Within BLYP, a neutral silicon antisite on the tin site (Si(Sn)) in ordered Si0.5Ge0.25Sn0.25 [P-4m2] (32-atom cell) is found to have a calculated maximum bandgap in the neighbourhood of the Fermi energy of 0.240 eV and a calculated HOMO-LUMO gap of 0.240 eV.

A neutral silicon antisite on the germanium site (Si(Ge)) in ordered Si0.5Ge0.5 [Pmma] (under -1.2% of biaxial strain in the (100) plane ({110} on the underlying cubic axes), 32-atom cell) was studied in PBE0@PBE, where its calculated maximum bandgap in the neighbourhood of the Fermi energy equals 1.488 eV and its calculated HOMO-LUMO gap equals 1.488 eV. When Si0.5Ge0.5 (alloy, amorphous) is measured, the optical gap is 1.45 eV (film, hydrogenated a-Si,Ge:H, about 50 at.% Ge, glow discharge, Tauc plot).

Substitutional sulfur on the phosphorus site (S(P)) (site 1 of 3) in As4P3Cl3 [Pc] (1 in 12) was studied in optB86b-vdW, where its calculated maximum bandgap in the neighbourhood of the Fermi energy equals 0.440 eV and its calculated HOMO-LUMO gap equals 0.000 eV.

Within r²SCAN, Au substituting for Zn in BeZnO2 [I-42d] (1 in 10) is found to have a calculated maximum bandgap in the neighbourhood of the Fermi energy of 1.414 eV and a calculated HOMO-LUMO gap of 0.634 eV.